First-principles data

* TiSnSi in P-3m1: r2SCAN mass density 5.48 g/cm³, E_hull (compound itself excluded from the hull) 293 meV per atom, cohesive energy (E_coh) 4.44 eV per atom, D(E_F) 0.69 per eV per atom
* Cr2CdS3 in Cc: r2SCAN mass density 3.91 g/cm³, E_hull (compound itself excluded from the hull) 188 meV per atom, cohesive energy (E_coh) 3.52 eV per atom
* ScVO4 in P21212: r2SCAN mass density 3.30 g/cm³, E_hull (compound itself excluded from the hull) 161 meV per atom, cohesive energy (E_coh) 6.32 eV per atom; vs measured: ScVO4 (I41/amd): density 3600 kg/m³
* Zn3MnHf2 in P63/mmc: r2SCAN mass density 10.36 g/cm³, cohesive energy (E_coh) 3.68 eV per atom, D(E_F) 0.348 per eV per atom
* NiCa2As2 in C2/m, no spin: r2SCAN mass density 4.59 g/cm³, cohesive energy (E_coh) 3.91 eV per atom, D(E_F) 0.379 per eV per atom
* CoTaAs2 in Pnma: r2SCAN+rVV10 mass density 10.54 g/cm³, cohesive energy (E_coh) 4.96 eV per atom, D(E_F) 0.498 per eV per atom
* In5Ru2Mg3 in Cm: r2SCAN mass density 5.98 g/cm³, E_hull (compound itself excluded from the hull) 34 meV per atom, cohesive energy (E_coh) 3.13 eV per atom, D(E_F) 0.44 per eV per atom
* RuCuSrO5 in C2/c: r2SCAN mass density 5.33 g/cm³, E_hull (compound itself excluded from the hull) 163 meV per atom, cohesive energy (E_coh) 4.69 eV per atom
* MnW2B2 in P4/mbm: r2SCAN mass density 13.91 g/cm³, E_hull (compound itself excluded from the hull) -56 meV per atom, cohesive energy (E_coh) 6.74 eV per atom, D(E_F) 0.33 per eV per atom
* Al2Ti3O in P4132: r2SCAN mass density 4.35 g/cm³, E_hull (compound itself excluded from the hull) -48 meV per atom, cohesive energy (E_coh) 5.30 eV per atom, D(E_F) 0.37 per eV per atom
* FeCuBaO3 in I4mm: r2SCAN+U mass density 6.24 g/cm³, E_hull (compound itself excluded from the hull) 189 meV per atom
* Ru5B2 in P63/mmc: r2SCAN mass density 10.65 g/cm³, E_hull (compound itself excluded from the hull) 321 meV per atom, cohesive energy (E_coh) 6.15 eV per atom, D(E_F) 1.01 per eV per atom
* TiTeF8 in P21/c: r2SCAN+rVV10 mass density 3.81 g/cm³, E_hull (compound itself excluded from the hull) 27 meV per atom, cohesive energy (E_coh) 4.39 eV per atom
* Th4FeC3 in Amm2: r2SCAN mass density 10.90 g/cm³, cohesive energy (E_coh) 6.58 eV per atom, D(E_F) 0.622 per eV per atom
* Li3O in Pmmn: r2SCAN mass density 1.32 g/cm³, E_hull (compound itself excluded from the hull) 12 meV per atom, cohesive energy (E_coh) 3.37 eV per atom, D(E_F) 0.13 per eV per atom
* Mg2MnWN4 in P21: r2SCAN mass density 5.54 g/cm³, E_hull (compound itself excluded from the hull) 49 meV per atom, cohesive energy (E_coh) 5.14 eV per atom
* AlCoB in Amm2: r2SCAN mass density 5.57 g/cm³, E_hull (compound itself excluded from the hull) 100 meV per atom, cohesive energy (E_coh) 5.09 eV per atom, D(E_F) 0.31 per eV per atom
* Bi3LaO6 in P-1, no spin: r2SCAN+rVV10 mass density 8.02 g/cm³, cohesive energy (E_coh) 4.85 eV per atom
* Zn2Cr3N in P4132: PBEsol mass density 7.74 g/cm³, E_hull (compound itself excluded from the hull) 44 meV per atom, D(E_F) 0.81 per eV per atom
* Fe3N3H2 in P-1: r2SCAN mass density 4.18 g/cm³, cohesive energy (E_coh) 4.13 eV per atom
* B2 ScPt in Pm-3m: r2SCAN mass density 11.25 g/cm³, cohesive energy (E_coh) 6.16 eV per atom, D(E_F) 0.543 per eV per atom
* BaIr5B3 in Fmmm: r2SCAN mass density 13.48 g/cm³, E_hull (compound itself excluded from the hull) 23 meV per atom, cohesive energy (E_coh) 6.64 eV per atom, D(E_F) 0.38 per eV per atom
* FeMo3 in Pm-3n: PBEsol mass density 10.02 g/cm³, E_hull (compound itself excluded from the hull) 84 meV per atom, D(E_F) 0.83 per eV per atom
* In2Ge2Te in I41/amd: r2SCAN+rVV10 mass density 5.48 g/cm³, E_hull (compound itself excluded from the hull) 74 meV per atom, cohesive energy (E_coh) 3.29 eV per atom, D(E_F) 0.17 per eV per atom